DFT results

At the RPBE on rescaled r²SCAN geometries level, the point defect He_i in TiC (#225) (preferred site, He(g) reference state) (remark: not checked against measurements) shows a solution energy without ZPE correction of 4.57 eV and a ZPE-corrected solution energy (ZPE from r2SCAN) of 4.65 eV.
According to DFT (r2SCAN), the point defect Au_C in Mo2C (#60) (remark: not checked against measurements) has a solution energy of Au relative to bulk Au and diamond of 6.77 eV.
According to PBEsol on r²SCAN geometries, the point defect Bi_W in W2N (#141) (remark: not checked against measurements; the host's order may not be its lowest) has a solution energy of Bi relative to bulk Bi and bulk W of 3.87 eV.
At the optB86b-vdW on r²SCAN geometries level, the point defect K_Nb in NbAl3 (#139) (chemical-potential range limited by precipitation of the pure elements or by vacancies forming spontaneously, without other compounds as competing phases) (remark: not checked against measurements) shows a K impurity formation energy in the Nb-rich limit, referenced to bulk K of 5.00 eV and a K impurity formation energy in the Al-rich limit, referenced to bulk K of 3.32 eV.
According to PBEsol on r²SCAN geometries, Cd on Ta's site in TaN (P-6m2) (rich limits set by the pure elements or spontaneous vacancies, ignoring other compounds) (remark: not checked against measurements; a structure wasn't relaxed in its final electronic state) has a Cd impurity formation energy in the Ta-rich limit, referenced to bulk Cd of 5.37 eV and a Cd impurity formation energy in the N-rich limit, referenced to bulk Cd of 2.70 eV.
At the r²SCAN+rVV10 on rescaled r²SCAN geometries level, the point defect Br_i in Cu (#225) (energetically most favorable site, Br supplied by HBr precursor, H2 given off) (remark: not checked against measurements; the small cell strains the interstitial, raising its energy) shows a solution energy without ZPE correction of 6.12 eV and a ZPE-corrected solution energy (ZPE from r2SCAN) of 6.13 eV.
At the DFT (r2SCAN) level, the point defect Re_Ru in Ru2Al3 (#139) (remark: not checked against measurements) shows a solution energy of Re relative to bulk Re and bulk Ru of 1.85 eV.
According to DD-PBE0 on r²SCAN geometries, a single Ir impurity in hydrogenated a-SiC with 42% H (charge state -1, EF at midgap, averaged over the lowest-energy site of each cell) (remark: not checked against measurements; the glass is a bond-switching model) has a solution energy with a gas-phase Ir atom as reference of -5.79 eV.